{"compound": "WMoSe2Te2", "space_group": "P3m1", "system": "neutral antisite Mo on the Se sublattice (next to 3 Mo), 24-atom supercell", "method": "PBE", "calculated widest band gap in the vicinity of the Fermi level [eV]": 0.301, "calculated gap between the highest occupied and lowest unoccupied levels [eV]": 0.000}
{"compound": "Zn5STe4", "space_group": "R3m", "system": "Ga substituting for Zn (site 2 of 5), 1 in 20", "method": "BLYP+D3", "remark": "doubtful: the moment doesn't fit the electron count, so bands are partly filled on this k-mesh", "calculated widest band gap in the vicinity of the Fermi level [eV]": 0.386, "calculated gap between the highest occupied and lowest unoccupied levels [eV]": 0.000}
{"compound": "Mg2Zn3O5", "space_group": "Imm2", "system": "neutral O vacancy (site 1 of 3), 30-atom cell", "method": "PBEsol+D3(BJ)", "calculated widest band gap in the vicinity of the Fermi level [eV]": 1.726, "calculated gap between the highest occupied and lowest unoccupied levels [eV]": 1.726, "experimental value": "Zn0.6Mg0.4O (alloy, wurtzite, P63mc): optical gap = 4.35 eV (film, 298 K, approximate, excitonic absorption edge, barrier layers, optical transmittance)"}
{"compound": "Cd2Zn2S3Se", "space_group": "Pm", "system": "neutral S vacancy (site 1 of 3), 32-atom supercell", "method": "HSE06@PBE", "calculated widest band gap in the vicinity of the Fermi level [eV]": 2.567, "calculated gap between the highest occupied and lowest unoccupied levels [eV]": 2.567}